Simulation summary

* CuAgCo (Imm2): PET-OMat-S (machine-learned potential) wavenumber of the lowest-lying optical phonon at the Brillouin zone centre (negative if imaginary) 127.7 cm^-1
* ordered Sc0.5Al0.5N (C2/m), -1% uniaxial strain along [001]: PBEsol wavenumber of the lowest-lying optical phonon at the Brillouin zone centre (negative if imaginary) 228.2 cm^-1, mean high-frequency relative permittivity 8.089
* SnLi2N2 (P-3m1), +0.5% uniaxial strain along [0001]: PBEsol wavenumber of the lowest-lying optical phonon at the Brillouin zone centre (negative if imaginary) 253.9 cm^-1, mean high-frequency relative permittivity 6.276, mean long-wavelength refractive index 2.505, optical anisotropy Δn (n_e − n_o) -0.298
* Sc4LuN5 (I4/m): r2SCAN wavenumber of the lowest-lying optical phonon at the Brillouin zone centre (negative if imaginary) 187.4 cm^-1
* CaCdGeP2 (P63mc), -1% uniaxial strain along [11-20]: SevenNet-l3i5 (machine-learned potential) wavenumber of the lowest-lying optical phonon at the Brillouin zone centre (negative if imaginary) 21.05 cm^-1
* Na2V2O3S3 (R3m): SevenNet-l3i5 (machine-learned potential) wavenumber of the lowest-lying optical phonon at the Brillouin zone centre (negative if imaginary) -138.3 cm^-1
* ZnS (P6_3mc), on the lattice of ZnSe: PET-MAD-S 1.6+D3(BJ) (machine-learned potential) wavenumber of the lowest-lying optical phonon at the Brillouin zone centre (negative if imaginary) 76.52 cm^-1
* InGaO3 (R3c): r2SCAN wavenumber of the lowest-lying optical phonon at the Brillouin zone centre (negative if imaginary) 139.1 cm^-1
* orthorhombic FeS2, -1% biaxial strain in the (001) plane: r2SCAN wavenumber of the lowest-lying optical phonon at the Brillouin zone centre (negative if imaginary) 214.3 cm^-1
* ordered Ge0.5Sn0.5S2, sheet: PET-OMAD-S (machine-learned potential) wavenumber of the lowest-lying optical phonon at the Brillouin zone centre (negative if imaginary) 83.50 cm^-1
* CeMg (Pm-3m), +2.4% uniaxial strain along [001]: MS2 wavenumber of the lowest-lying optical phonon at the Brillouin zone centre (negative if imaginary) 227.0 cm^-1
* AlCaLiP2 (Pmmm): LDA wavenumber of the lowest-lying optical phonon at the Brillouin zone centre (negative if imaginary) 60.62 cm^-1
* MoCrO6 (P4mm), on the lattice of WMoO6: SevenNet-0 (machine-learned potential) wavenumber of the lowest-lying optical phonon at the Brillouin zone centre (negative if imaginary) -382.3 cm^-1
* Fe4Se3F5 (Cmcm): PET-OMat-S (machine-learned potential) (remark: not the ground state; doubtful: it relaxed to a cell whose proportions differ from the given one's by over 8%) wavenumber of the lowest-lying optical phonon at the Brillouin zone centre (negative if imaginary) -95.13 cm^-1
* hcp Rh, at 4.5 GPa: PET-OMat-S (machine-learned potential) wavenumber of the lowest-lying optical phonon at the Brillouin zone centre (negative if imaginary) 137.2 cm^-1
* ordered HgS0.5Se0.5 (P-4m2): PET-MAD-S 1.6 (machine-learned potential) wavenumber of the lowest-lying optical phonon at the Brillouin zone centre (negative if imaginary) 26.10 cm^-1
* TiO2 (Fd-3m), -1.5% biaxial strain in the (001) plane: PBE wavenumber of the lowest-lying optical phonon at the Brillouin zone centre (negative if imaginary) -50.18 cm^-1, mean high-frequency relative permittivity 3.222, mean long-wavelength refractive index 1.795, optical anisotropy Δn (n_e − n_o) 0.036; vs experimental value: unstrained TiO2 (anatase, I41/amd): refractive index = 2.554 (at 589 nm); unstrained TiO2 (rutile, P42/mnm): electronic permittivity = 7.3 (square of refractive index), size of the birefringence = 0.287 (mean value)
* Sr2PbTiO6 (I4/m): SevenNet-l3i5 (machine-learned potential) wavenumber of the lowest-lying optical phonon at the Brillouin zone centre (negative if imaginary) -79.37 cm^-1
* anti-CdI2-type Ti2O: PBE wavenumber of the lowest-lying optical phonon at the Brillouin zone centre (negative if imaginary) 159.5 cm^-1
* Zr2CaSr2O7 (I4mm): rigid-ion Morse (force field) wavenumber of the lowest-lying optical phonon at the Brillouin zone centre (negative if imaginary) -96.51 cm^-1
* GaBNP (P3m1): r2SCAN wavenumber of the lowest-lying optical phonon at the Brillouin zone centre (negative if imaginary) 165.4 cm^-1
* Pb2LaNaO6 (P4/mmm): MACE-MPA-0 (machine-learned potential) wavenumber of the lowest-lying optical phonon at the Brillouin zone centre (negative if imaginary) -123.9 cm^-1
* Ag4NaI5 (C2/m): GFN1-xTB (tight binding) wavenumber of the lowest-lying optical phonon at the Brillouin zone centre (negative if imaginary) 35.48 cm^-1
* CuCdO2 (P4/mmm): PBE wavenumber of the lowest-lying optical phonon at the Brillouin zone centre (negative if imaginary) -181.3 cm^-1
* In4PAs3 (P-43m), -0.8% uniaxial strain along [111]: PET-OMAD-S (machine-learned potential) wavenumber of the lowest-lying optical phonon at the Brillouin zone centre (negative if imaginary) 50.79 cm^-1
* InBaBO3F2 (P-62c): r2SCAN wavenumber of the lowest-lying optical phonon at the Brillouin zone centre (negative if imaginary) 71.99 cm^-1
* Co3MoLi4P4 (Amm2): MACE-MPA-0 (machine-learned potential) wavenumber of the lowest-lying optical phonon at the Brillouin zone centre (negative if imaginary) 90.22 cm^-1
* Al2ScLaO6 (P-3m1): PBE wavenumber of the lowest-lying optical phonon at the Brillouin zone centre (negative if imaginary) 104.7 cm^-1
* ordered AlAs0.5Sb0.5 (P3m1), +2% biaxial strain in the (0001) plane, other dimensions held: PBEsol wavenumber of the lowest-lying optical phonon at the Brillouin zone centre (negative if imaginary) 53.68 cm^-1
* Sn2Ir (Fm-3m), at 2 GPa: SevenNet-l3i5 (machine-learned potential) wavenumber of the lowest-lying optical phonon at the Brillouin zone centre (negative if imaginary) 98.17 cm^-1
* NbGaC2 (P6_3mc): PET-OMAD-S (machine-learned potential) wavenumber of the lowest-lying optical phonon at the Brillouin zone centre (negative if imaginary) 77.69 cm^-1
* epsilon-CoSi, +2.4% biaxial strain in the (111) plane: r2SCAN wavenumber of the lowest-lying optical phonon at the Brillouin zone centre (negative if imaginary) 184.7 cm^-1